HSE06 on r2SCAN geometries gives an O atom (bonded to 1 In and 2 Ga; 2.76 Å from the defect) at an O vacancy (charge 0; the missing O was bonded to 3 Ga; nearest metals Ga at 1.5 Å, Ga at 1.6 Å, Ga at 2.3 Å, In at 3.5 Å and Ga at 3.7 Å) in amorphous In-Ga oxide (In:Ga = 1:5) (remark: such values missed their lab check; a learned potential made the glass) a quadrupole coupling C_Q of ¹⁷O of 5.42 MHz.
r2SCAN predicts that an O atom (bonded to 2 In and 1 Ga; 3.88 Å from the defect) at an O vacancy holding two H (charge +2; as one H on metal and a hydroxyl; the missing O was bonded to 2 In and 2 Ga; nearest metals Ga at 2.0 Å, In at 2.3 Å, Ga at 2.3 Å, In at 3.0 Å and In at 3.3 Å) in a-InGaO (In:Ga = 1:1) (remark: such values missed their lab check; a learned potential made the glass) has a quadrupole coupling C_Q of ¹⁷O of 4.66 MHz and a field-gradient asymmetry η of 0.56.
r2SCAN gives an O atom (bonded to 3 In and 1 Zn; 3.12 Å from the defect) at an O vacancy (charge 0; the missing O was bonded to 4 In; nearest metals In at 1.9 Å, In at 2.3 Å, In at 2.5 Å, In at 2.7 Å and Zn at 3.1 Å) in a-InZnO (In:Zn = 5:1) (remark: such values missed their lab check; a learned potential made the glass; it may ionize in a larger cell) a quadrupole coupling C_Q of ¹⁷O of 3.70 MHz and a field-gradient asymmetry η of 0.46.
r2SCAN with semicore states gives an O atom (bonded to 2 Ga and 1 Zn at 1.79 to 1.97 Å) in amorphous In-Ga-Zn-O (In:Ga:Zn = 1:4:1) (pristine structure from quench run 6) (remark: such values missed their lab check; a learned potential made the glass; the sign means little, as η is near 1) a quadrupole coupling C_Q of ¹⁷O of 3.90 MHz.